First-principles data

* F-covered Mo(110) (0.9 F atoms per nm² on the terrace), etch step *MoO2F + *F → MoO2F2(g) (the Mo is an adatom, and takes F from the terrace), cell area 1.12 nm²: r2SCAN+rVV10 Mo-F distance at the transition state (a bond that the reaction forms) 2.49 Å, Mo-F distance at the transition state (a bond that the reaction breaks, shortest of 3) 2.08 Å, Mo-F distance at the transition state (a bond that the reaction breaks, longest of 3) 3.46 Å, lower bound on the transition state's imaginary frequency 195 cm-1